ordered Be$_{5}$Zn$_{0.5}$Cd$_{0.5}$O$_{6}$ [P1] by DFT (PBE) -> mixing energy relative to Be$_{5}$ZnO$_{6}$ and Be$_{5}$CdO$_{6}$ in the Cm structure 7.172 meV atom⁻¹